First-principles data

Within HSE06 on r2SCAN geometries, a hydroxyl's H at interstitial H (charge +1) in underdense amorphous InGaZnO4 of density 4.75 g/cm³ (remark: such values missed their lab check, which had only other elements; a learned potential made the glass; some sites aren't minima in HSE06; some sites include a lasting rearrangement of the glass) is found to have a size of the quadrupole coupling C_Q of ²H (mean over the 4 sites where its O is bonded to 1 In, 1 Ga and 1 Zn) of 0.264 MHz. A hydroxyl's H at interstitial H (charge -1; with two electrons trapped on metals) in a-In-Zn-O (cation ratio In:Zn = 1:2) was studied in HSE06 on r2SCAN geometries (remark: such values missed their lab check, which had only other elements; a learned potential made the glass; most sites may ionize in a larger cell; most sites include a lasting rearrangement of the glass; most sites are probably less stable than at charge +1), where its mean magnitude of the ²H quadrupolar coupling constant C_Q over 29 sites equals 0.248 MHz, its ²H C_Q magnitude (min. of 29 sites) equals 0.139 MHz, its upper end of the range of ²H C_Q magnitudes at 29 sites equals 0.320 MHz, its SD (1σ) of abs(C_Q) for ²H over 29 sites equals 0.048 MHz, its mean magnitude of the ²H quadrupolar coupling constant C_Q over the 5 sites whose O is bonded to 2 In and 1 Zn equals 0.208 MHz and its mean magnitude of the ²H quadrupolar coupling constant C_Q over the 4 sites whose O is bonded to 1 In and 1 Zn equals 0.262 MHz. An H on metal at an O vacancy holding one H (charge +1) in a-In–Ga–Zn–O with cation ratio In:Ga:Zn = 2:1:2 was studied in HSE06 on r2SCAN geometries (remark: such values missed their lab check, which had only other elements; a learned potential made the glass; some sites include a lasting rearrangement of the glass), where its mean magnitude of the ²H quadrupolar coupling constant C_Q over 21 sites equals 0.063 MHz, its ²H C_Q magnitude (min. of 21 sites) equals 0.035 MHz, its upper end of the range of ²H C_Q magnitudes at 21 sites equals 0.089 MHz, its SD (1σ) of abs(C_Q) for ²H over 21 sites equals 0.017 MHz, its mean abs(C_Q) of ²H over 4 sites coordinated by 1 Ga and 1 Zn equals 0.076 MHz and its mean abs(C_Q) of ²H over 3 sites coordinated by 1 In and 1 Zn equals 0.063 MHz. Within LAK on r2SCAN geometries, an H on metal at an O vacancy holding two H (charge 0) in a-In–Ga–Zn–O with cation ratio In:Ga:Zn = 4:2:3 (remark: such values missed their lab check, which had only other elements; a learned potential made the glass) is found to have a mean magnitude of the ²H quadrupolar coupling constant C_Q over 12 sites of 0.062 MHz, a ²H C_Q magnitude (min. of 12 sites) of 0.035 MHz, an upper end of the range of ²H C_Q magnitudes at 12 sites of 0.097 MHz and a SD (1σ) of abs(C_Q) for ²H over 12 sites of 0.020 MHz. An H on metal at an O vacancy holding one H (charge +1) in a-Ga-Zn-O (cation ratio Ga:Zn = 5:1) was studied in r2SCAN meta-GGA (remark: such values missed their lab check, which had only other elements; a learned potential made the glass; some sites include a lasting rearrangement of the glass), where its mean magnitude of the ²H quadrupolar coupling constant C_Q over 24 sites equals 0.081 MHz, its ²H C_Q magnitude (min. of 24 sites) equals 0.060 MHz, its upper end of the range of ²H C_Q magnitudes at 24 sites equals 0.106 MHz, its SD (1σ) of abs(C_Q) for ²H over 24 sites equals 0.012 MHz, its ²H quadrupole coupling constant magnitude C_Q averaged over the 7 sites where the ²H bonds to 1 Ga equals 0.078 MHz and its ²H quadrupole coupling constant magnitude C_Q averaged over the 14 sites where the ²H bonds to 2 Ga equals 0.082 MHz. An H on metal at an O vacancy holding one H (charge +1) in a-In-Zn-O (cation ratio In:Zn = 1:3) was studied in LAK on r2SCAN geometries (remark: such values missed their lab check, which had only other elements; a learned potential made the glass; some sites aren't minima in HSE06; some sites include a lasting rearrangement of the glass), where its ²H quadrupole coupling constant magnitude C_Q averaged over the 8 sites where the ²H bonds to 2 Zn equals 0.051 MHz. Within r2SCAN meta-GGA, an H on metal at an O vacancy holding one H (charge +1) in amorphous In-Ga-Zn oxide (In:Ga:Zn = 1:1:2) (remark: such values missed their lab check, which had only other elements; a learned potential made the glass; some sites include a lasting rearrangement of the glass) is found to have a mean magnitude of the ²H quadrupolar coupling constant C_Q over 24 sites of 0.055 MHz, a ²H C_Q magnitude (min. of 24 sites) of 0.034 MHz, an upper end of the range of ²H C_Q magnitudes at 24 sites of 0.083 MHz, a SD (1σ) of abs(C_Q) for ²H over 24 sites of 0.014 MHz, a mean abs(C_Q) of ²H over 5 sites coordinated by 1 Ga and 1 Zn of 0.067 MHz and a mean abs(C_Q) of ²H over 6 sites coordinated by 1 In and 1 Zn of 0.044 MHz. Within HSE06 on r2SCAN geometries, an H on metal at interstitial H (charge -1) in a-In-Ga-O (cation ratio In:Ga = 1:5) (remark: such values missed their lab check, which had only other elements; a learned potential made the glass; some sites include a lasting rearrangement of the glass; most sites probably have a lower form) is found to have a mean abs(C_Q) of ²H over 9 sites coordinated by 1 In and 1 Ga of 0.068 MHz.